BaBiLaNiO6 (P1) was studied in r2SCAN+U, where its elastic tensor component C24 equals 2.1 GPa, its elastic tensor component C25 equals -1.3 GPa, its elastic tensor component C26 equals -0.3 GPa, its elastic tensor component C34 equals 10.0 GPa, its elastic tensor component C35 equals -1.4 GPa and its elastic tensor component C36 equals -3.7 GPa.